DFT results

- PbCd₂Te₃ (P3m1): r²SCAN CBM effective mass 0.59 m_e
- C₁₀H₁₂N₂O₈S₂ (P-1): r²SCAN+D3(BJ) (remark: doubtful) CBM effective mass 5.92 m_e
- TlGaCl6 (C2): r²SCAN CBM effective mass 0.96 m_e
- C₂₀H₈N₂S₄ (P2₁), at 4.5 GPa: HSE06+D3(BJ) CBM effective mass 5.06 m_e
- Pb2STe (R3m), +1% biaxial strain in the (0001) plane, other dimensions held: GGA-PBEsol (remark: doubtful) CBM effective mass 0.13 m_e
- Cs₂AgBiCl₆ double perovskite (Fm-3m), -2.25% biaxial strain in the (001) plane, other dimensions held: HSE CBM effective mass 0.37 m_e
- alpha-As2Te3 (C2/m): r²SCAN+D3(BJ) CBM effective mass 0.14 m_e [observed: electron mass 0.36 m_e (300 K)]
- C8H6O4S2W (P-1), at 3 GPa: SOGGA CBM effective mass 2.94 m_e
- C₁₀H₈N₂ (P2₁/c), +2% uniaxial strain along [001]: r²SCAN+D3(BJ) CBM effective mass 4.24 m_e
- PbZnS₂ (P3m1), at 2 GPa: GGA-PBEsol CBM effective mass 0.39 m_e
- Zr5SnN8 (F-43m): r²SCAN CBM effective mass 0.53 m_e
- NaSrPbNbO₆ (F-43m): GGA-PBEsol CBM effective mass 0.29 m_e
- Na₂Ga₂SeTe₃ (Fmm2), -1.2% biaxial strain in the (010) plane: DFT-LDA (remark: doubtful: the gap is so narrow that the bands may be inverted) CBM effective mass 0.21 m_e
- SrSnSb₂O₈ (C2/m): r²SCAN CBM effective mass 0.37 m_e
- AcCd2BiO6 (R3), -1.2% biaxial strain in the (0001) plane: GGA-PBEsol CBM effective mass 0.25 m_e
- Mo₄S₂Se₅Te (P3m1): GFN1-xTB (tight binding) (remark: doubtful: it relaxed to a cell whose proportions differ from the given one's by over 8%) CBM effective mass 0.81 m_e
- Mg₂Pb₃S₃Se₂ (Imm2), at 8 GPa: GGA-PBEsol (remark: doubtful: the gap is so narrow that the bands may be inverted) CBM effective mass 0.23 m_e
- Li₈Se₃SO₁₆ (P2): DFT-LDA CBM effective mass 0.77 m_e
- Ag3InAl2Se6 (I-4), at 6 GPa: r²SCAN CBM effective mass 0.16 m_e
- Ga₂Al₅P₄As₃ (R3m): GGA-PBEsol CBM effective mass 0.33 m_e
- CaCu3InS4 (Ama2): r²SCAN CBM effective mass 0.24 m_e
- SrNb₂O₆ (P-31m), -0.8% biaxial strain in the (0001) plane: r²SCAN CBM effective mass 1.58 m_e
- B₅PAs₃Sb (R3m), -0.5% biaxial strain in the (0001) plane: r²SCAN+D3(BJ) CBM effective mass 0.31 m_e
- RbLiCuAs (P2₁/m), +1% biaxial strain in the (001) plane: GGA-PBEsol CBM effective mass 0.29 m_e
- Ga₂CS (P-4m2), on the lattice of Al2CS: GGA-PBEsol (remark: doubtful: the gap is so narrow that the bands may be inverted) CBM effective mass 0.26 m_e
- Cs2SnBrCl3I2 (Amm2): GGA-PBEsol CBM effective mass 0.36 m_e
- SiO₂ (P2₁/c), -0.75% biaxial strain in the (100) plane: TASK CBM effective mass 0.59 m_e [observed: SiO2 (amorphous): electron mass 0.5 m_e (film, tunnelling effective mass, thermally grown thin oxide, Fowler-Nordheim tunnelling)]
- Pb7STe6 (C2/m), +1% biaxial strain in the (001) plane, other dimensions held: r²SCAN CBM effective mass 0.21 m_e
- BeGa2Te4 (I-4), +2% biaxial strain in the (001) plane, other dimensions held: GGA-PBEsol CBM effective mass 0.35 m_e
- ordered Ge₀.₅Si₀.₅O₂ (Fdd2), +3% uniaxial strain along [001]: MS0 CBM effective mass 0.49 m_e
- Hg₂Zn₅S₇ (I-4m2): r²SCAN CBM effective mass 0.18 m_e
- LaTaO4 (Pbca), +1.2% biaxial strain in the (001) plane: rev-vdW-DF2 CBM effective mass 0.59 m_e